RuNiAl2 (space group P4/mmm), (110) surface, 8.4 Å film | DFT (LDA) | average DOS within approximately ±0.2 eV of the Fermi level 0.541 states/eV per atom
thorium diantimonide, (100) thin film, around 9 angstroms thick, outermost antimony swapped out for bismuth | DFT (LDA) (remark: doubtful) | average DOS within approximately ±0.2 eV of the Fermi level 0.730 states/eV per atom
Mg2Zn3O5 (space group Cm) | mBJ (remark: doubtful) | m_h* (harmonic average over directions) 1.299 mₑ
ordered Sn0.25Si0.75 (space group R3m, rhombohedral), bismuth substituting for silicon (next to 4 Si), 8.33% Bi substitution | DFT-PBEsol | lattice parameter a 4.126 angstrom | c-axis lattice parameter 19.89 angstrom | average of the 4 shortest interatomic distances from the doping site 2.708 angstrom | change in average atomic volume 4.787 %
indium aluminum phosphide (In2AlP3) (space group P3m1, trigonal) | HSE06@PBE | computed band-gap energy 2.02 eV
intermetallic TiMoCo6 (space group P-6m2, hexagonal), neutral cobalt vacancy (site 1 of 2), 24-atom supercell | r²SCAN+rVV10 | average DOS within approximately ±0.4 eV of the Fermi level 0.992 states/eV per atom
nickel indium bismuth antimonide (Ni6In2BiSb) (space group P2, monoclinic), neutral indium vacancy (site 2 of 2), 30-atom supercell | DFT-PBEsol | mean outward NN displacement Δr around the defect 0.079 angstrom | largest atomic shift in the host crystal 0.792 angstrom
potassium magnesium antimonide (KMgSb) (space group P4/nmm, tetragonal) | HSE06@PBE | computed lowest direct bandgap 1.863 eV
intermetallic Cd3In (space group Pm-3m, cubic) | DFT-PBEsol | computed band-gap energy 0.00 eV
InAl4P3As2 (space group R3m, rhombohedral), neutral aluminum vacancy (site 1 of 4), 40-atom host supercell, chemical potentials taken from the elemental phases | DFT-PBEsol (remark: doubtful: it includes the strain energy of another functional's geometry) | ΔE_f 4.03 eV
(001) dimolybdenum carbide surface (space group Pbcn, orthorhombic), slab thickness = 7.8 Å | DFT-PBE | surface energy 3.20 J/m²
cadmium tin arsenide (space group R-3m, rhombohedral), neutral cadmium interstitial, 28-atom host supercell, chemical potentials taken from the elemental phases | DFT-r2SCAN | ΔE_f 0.78 eV
ScNi6C2TeS (space group Pm) | PET-OMat-S (machine-learned potential) | E_form -0.10 eV per atom
ordered In0.5Ga0.5Se (space group Cm, monoclinic), isolated sheet, 1L | PBE+D3(BJ) | cleaving energy 0.29 J/m²
(100) polar orthorhombic zirconium dioxide surface, slab thickness = 5.3 Å | HSE06@PBE | E_vac − E_VBM 8.55 eV
(11-20) ordered Mg0.5Cd0.5S surface (space group P3m1, trigonal), slab thickness = 8.1 Å | DFT-PBEsol | E_vac − E_VBM 6.36 eV
(110) HfPtS2Se2 surface (space group Imm2, orthorhombic), slab thickness = 10.6 Å | DFT-PBE | surface energy 0.44 J/m²
indium gallium arsenide (InGa2As3) (space group I-4m2, tetragonal), (100) slab, slab thickness = 10.4 Å | DFT-r2SCAN | conduction band minimum below the vacuum level 3.97 eV
(110) tungsten surface, slab thickness = 13.5 Å | DFT-PBEsol | average DOS within approximately ±0.2 eV of the Fermi level 0.616 states/eV per atom
rhombohedral antimony (space group R-3m, rhombohedral), substitutional germanium dopant, 1 out of 32 | DFT-r2SCAN (remark: doubtful) | average DOS within approximately ±0.4 eV of the Fermi level 0.150 states/eV per atom
ordered GaSb0.75P0.25 (space group P-43m, cubic) | PET-OMat-S (machine-learned potential) | highest Γ-point phonon frequency of the simulation cell 289.2 cm^-1
BiSbSeTe2 (space group R3m, rhombohedral), isolated sheet, 3L | r²SCAN+D3(BJ) (remark: doubtful) | conduction band minimum below the vacuum level 4.38 eV
magnesium lead oxide (MgPb3O4) (space group I4mm, tetragonal), isolated sheet, 2L | vdW-DF-C09 | E_vac − E_VBM 4.31 eV
(001) intermetallic AuAg3 surface (space group C2/m, monoclinic), slab thickness = 9.8 Å | DFT (LDA) | computed band-gap energy 0.00 eV
Pb3S2Se (space group P-3m1, trigonal), antimony substituting for sulfur, 1 out of 8 | optB88-vdW (remark: doubtful) | energy of substitution 2.35 eV
Mn3AgN (space group C222), Co substituting for Mn (site 2 of 2), 1 in 18 | DFT-r2SCAN (remark: doubtful) | average DOS within approximately ±0.4 eV of the Fermi level 0.457 states/eV per atom | spin polarization ratio near the Fermi energy -1.84 % | net magnetic moment of the simulation cell (spin only) 3.977 μB | maximum atom-resolved spin moment 3.092 μB
tantalum niobium tungsten oxide (Ta2NbWO8) (space group Imm2, orthorhombic) | DFT-PBEsol | lattice parameter a 6.952 angstrom | unit-cell parameter b 6.956 angstrom | c-axis lattice parameter 5.714 angstrom | density ρ 9.214 g/cm^3 | nearest-neighbor distance averaged over all atoms 1.993 angstrom | mean Ta–neighbor distance (6 nearest neighbors) 2.050 angstrom
PbSn (space group F-43m), neutral Pb vacancy, 32-atom cell, Pb-rich | DFT-PBE (remark: doubtful) | ΔE_f 1.23 eV
gallium tantalate (space group Pmc21, orthorhombic) | DFT-PBE | computed lowest direct bandgap 2.984 eV
niobium tungsten molybdenum selenide (NbW2MoSe8) (space group Pmm2, orthorhombic), neutral molybdenum interstitial, 24-atom supercell | PBE+D3(BJ) | largest atomic shift in the host crystal 1.022 angstrom
GeSiO4 (space group I-4) | PBEsol+D3 | computed largest energy gap near the Fermi level 4.588 eV | computed HOMO-LUMO gap 4.588 eV
4H-Ag (space group P63/mmc), (0001) surface, 4.7 Å film | PBE+rVV10L (remark: doubtful) | average DOS within approximately ±0.2 eV of the Fermi level 0.298 states/eV per atom